Simulation summary

When nitrogen on the oxygen site (NO) (6-fold site) in hexagonal La2O3 (No. 164) (biaxial ε∥ = +1% on (0001), doping level 1/18) is calculated with LDA (remark: doubtful), the total spin moment ms of the cell is 1 Bohr magnetons.

We ran GGA-PBE on vanadium on the hafnium site (site 1 of 2) in ZrHf3O8 (No. 115) (1 in every 6 substituted) and found that its total spin moment ms of the cell is 0.999 Bohr magnetons and its maximum local spin moment is 0.979 Bohr magnetons.

We ran GGA-PBEsol on a neutral Si vacancy (next to 1 Ge and 3 Si) in GeSi3 (R3m) (28-atom cell) (remark: doubtful: the moment doesn't fit the electron count, so bands are partly filled on this k-mesh) and found that its total spin moment ms of the cell is 0.666 Bohr magnetons and its maximum local spin moment is 0.034 Bohr magnetons.

When scandium on the tungsten site (ScW) in WMoO4 (No. 187) (1 in every 4 substituted) is calculated with PBE+D3(BJ) (remark: doubtful: the moment doesn't fit the electron count, so bands are partly filled on this k-mesh), the total spin moment ms of the cell is 0.552 Bohr magnetons and the maximum local spin moment is 0.092 Bohr magnetons.

When nitrogen on the oxygen site (NO) (next to 4 Zn) in MgCdZn2O4 (No. 160) (6.25% N-doped, at a (0001) biaxial strain of +0.75% (ordered structure's axes)) is calculated with GGA-PBE, the total spin moment ms of the cell is 1 Bohr magnetons and the maximum local spin moment is 0.373 Bohr magnetons.

We ran LDA on Al substituting for Ge in GeS2 (C2/m) (1 in 12) (remark: doubtful: the moment doesn't fit the electron count, so bands are partly filled on this k-mesh) and found that its total spin moment ms of the cell is 0.850 Bohr magnetons and its maximum local spin moment is 0.151 Bohr magnetons.

When a neutral native antimony interstitial (Sb(i)) in InGaAlSb3 (No. 44) (30-atom simulation cell) is calculated with GGA-PBE (remark: doubtful), the total spin moment ms of the cell is 0.246 Bohr magnetons and the maximum local spin moment is 0.056 Bohr magnetons.

We ran GGA-PBE on a neutral vacancy on the nitrogen sublattice (VN) (site 3 of 3) in Sc3In2N5 (No. 166) (30-atom simulation cell) (remark: doubtful) and found that its total spin moment ms of the cell is 0.421 Bohr magnetons and its maximum local spin moment is 0.048 Bohr magnetons.

We ran r²SCAN+D3(BJ) on phosphorus on the selenium site (PSe) in MoSSe (No. 187) (1 in every 8 substituted) (remark: doubtful) and found that its total spin moment ms of the cell is 0.124 Bohr magnetons and its maximum local spin moment is 0.020 Bohr magnetons.

When Sb substituting for S (site 1 of 3) in TiSnS3Se (P3m1) (under +1.6% of biaxial strain in the (0001) plane, 1 in 12) is calculated with LDA (remark: doubtful), the total spin moment ms of the cell is 0.000 Bohr magnetons and the maximum local spin moment is 0.000 Bohr magnetons.

When bromine on the sulfur site (BrS) in In2Ga2SSe3 (No. 156) (1 in every 4 substituted) is calculated with revPBE+D3 (remark: doubtful: the moment doesn't fit the electron count, so bands are partly filled on this k-mesh), the total spin moment ms of the cell is 0.555 Bohr magnetons and the maximum local spin moment is 0.031 Bohr magnetons.

We ran mBJ on a neutral vacancy on the nitrogen sublattice (VN) (next to 2 B) in Al2B3N4P (No. 8) (30-atom simulation cell) (remark: doubtful: the moment doesn't fit the electron count, so bands are partly filled on this k-mesh) and found that its total spin moment ms of the cell is 0.875 Bohr magnetons and its maximum local spin moment is 0.101 Bohr magnetons.

When a neutral vacancy on the silicon sublattice (VSi) in GeSiO4 (No. 113) (24-atom simulation cell) is calculated with r²SCAN, the total spin moment ms of the cell is 3.969 Bohr magnetons and the maximum local spin moment is 0.552 Bohr magnetons.

We ran GGA-PBEsol on a neutral native oxygen interstitial (O(i)) in NbO2 (No. 88) (24-atom simulation cell) (remark: doubtful: the moment doesn't fit the electron count, so bands are partly filled on this k-mesh) and found that its total spin moment ms of the cell is 1.014 Bohr magnetons and its maximum local spin moment is 0.283 Bohr magnetons.

We ran PBE+D3(BJ) on a neutral vacancy on the oxygen sublattice (VO) (5-fold site) in orthorhombic BaPbO3 (30-atom simulation cell) (remark: doubtful) and found that its total spin moment ms of the cell is 0.294 Bohr magnetons and its maximum local spin moment is 0.060 Bohr magnetons.

We ran HSE on silicon on the nitrogen site (SiN) (site 6 of 6) in InAl5N6 (No. 156) (1 in every 24 substituted) (remark: doubtful) and found that its total spin moment ms of the cell is 0.011 Bohr magnetons and its maximum local spin moment is 0.002 Bohr magnetons.